- HgZn₃Si₂₁P₃ in P-31m, trigonal: r²SCAN+rVV10 V/N 21.1 A^3/atom
- Ti₄Co₇Si₄ in P-43m, cubic, (210) surface: r2SCAN surface energy per unit area 2.60 J/m2
- ZrSn₂ in Fddd, orthorhombic: HSE06 density 7.15 g/cm³, energy relative to competing phases 171 meV/atom
- ordered GaSb₀.₂₅As₀.₇₅ in P3m1, trigonal: r²SCAN+rVV10 magnetic moment per atom 0.00 μB per atom
- LuCuSe₂ in C2/m, monoclinic: r2SCAN computed energy gap 1.45 eV
- Co2Zn in Cmcm, (001) surface, slab: large: r2SCAN DFT-r2SCAN adsorption energy of atomic oxygen -0.09 eV
- ordered CdTe₀.₅Se₀.₅ in I-42d, tetragonal: r²SCAN+rVV10 V/N 31.4 A^3/atom
- CuIn11W12O48 in Cm: r²SCAN+U density 8.21 g/cm³, energy relative to competing phases 27 meV/atom
- Sc₂S₃ in C2/m, monoclinic: r2SCAN density 2.82 g/cm³, energy relative to competing phases 64 meV/atom, E_coh 5.52 eV per atom; vs expt.: Sc2S3 (Fddd): density 2.897 g/cm³ (directly measured density), cohesive energy 5.71 eV per atom (heats of formation)
- CsSc₃Ru₂Sn in I4/mmm, tetragonal: PBEsol density 5.76 g/cm³, energy relative to competing phases 95 meV/atom, electronic density of states at the Fermi level N(EF) 0.58 per eV per atom
- Zr₃Au₄Sn₄ in Immm, orthorhombic: r2SCAN enthalpy of formation -0.29 eV per atom
- BaZr6Sn in Cmcm: r2SCAN computed energy gap 0.00 eV
- Sc₂GeN in P6₃/mmc, hexagonal, (10-10) surface: RPBE (remark: on (10−10), next to Ge and Sc) RPBE energy barrier for N₂ dissociation from the molecularly adsorbed state 2.25 eV, dissociative adsorption barrier of gas-phase N₂ (RPBE) 1.95 eV, RPBE dissociative adsorption energy of N₂ (adjacent fragments) -0.22 eV, transition-state energy ETS for dissociative adsorption of N₂ with the RPBE functional 1.95 eV
- SrYMgTaO6 in Pc: r2SCAN bulk modulus B0 154 GPa
- Mg3ZnO4 in I-43m, Li on Mg's site: the study of a defect (r²SCAN, against HSE06's band edges, with one trapped carrier's self-interaction removed) formation energy of the defect with the Fermi level at mid-gap, under growth conditions that favour it -0.45 eV
- PbMg2Zn7SnTeO16 in C2221: r2SCAN enthalpy of formation -1.72 eV per atom